DFT results

[DFT-HSE06] orthorhombic perovskite calcium zirconium oxide, C_O (3-fold site), 1 in 24: unit-cell edge length a = 5.799 Å, lattice parameter b = 7.996 Å, c = 5.611 Å, mean dopant-site bond length (CN = 3) = 2.333 Å, change in average atomic volume = 1.249 %
[DFT-PBEsol] BaCa2P2 in P-3m1, V_Ba^{×}, 45-atom cell: total spin moment per cell = 1.991 μ_B, largest atomic spin magnetic moment = 0.147 μ_B
[N12] L12 Pt3Sn, Al_Pt, 1 in 24: ΔE_sub = -0.42 eV
[DFT-r2SCAN] In2O3 in Pbcn, (010) surface, 5.5 Å film: surface energy per unit area = 1.50 J/m²
[PET-OMAD-S+D3(BJ) (machine-learned potential)] LiVSe2 in R3m (remark: without LO-TO splitting): highest-frequency Γ mode without LO–TO splitting = 383 cm^-1
[rVV10] VNi12Ga3 in P4/mmm, Zn substituting for Ni (site 2 of 5), 8.33% Zn: density of states within about 0.4 eV of the Fermi energy = 0.626 states/eV per atom, total spin moment per cell = 0.000 μ_B, largest atomic spin magnetic moment = 0.000 μ_B
[PBEsol+DMFT] Ti2Co3Ni in R-3m, Sc_Ti, 1 in 8: maximum dynamically screened moment of a d shell in the paramagnetic state = 0.377 μ_B, largest unscreened (instantaneous) d-shell local moment = 1.645 μ_B
[DFT-r2SCAN] ordered GaP0.375As0.625 in P2, Ga_As^{×} (site 2 of 3), 32-atom cell: mean radial shift ⟨Δr⟩ of the defect's first neighbours (negative if inward) = -0.005 Å, maximum displacement of a host atom from its unrelaxed position = 0.089 Å